Computed values

Compound & Symmetry & Case & Theory & Remark & Result \\
\hline
Co atom dissolved interstitially in amorphous Ta$_{2}$O$_{5}$ & - & in the +1 charge state, mean over the most stable site of each cell & r²SCAN & this method missed its lab check; a learned potential made the glass & distance from Co to its nearest atom 2.03 Å \\
extra Co in BPSG doped at 3 B and 2 P per 14 Si & - & in the +1 charge state, mean over the most stable site of each cell & r²SCAN & this method missed its lab check; the glass is a bond-switching model & distance from Co to its nearest atom 1.92 Å \\
GaN & P63mc & Co on Ga's site at the threading mixed (a+c) dislocation, Burgers vector 1/3⟨11-23⟩, line along [0001], glide plane (1-100), lowest core structure found, one defect per 10.4 Å of line & r²SCAN & an electronic state is unsure & distance from Co to its nearest atom (at the core, charge 0) 1.78 Å; Löwdin charge of Co (at the core, charge 0) 1.20 e; Hirshfeld moment of Co (at the core, charge 0) 1.73 μB; distance of its best site from the core's centre (charge 0) 4.6 Å; excess Voronoi volume of its best site in the clean core (charge 0) 8.5 % \\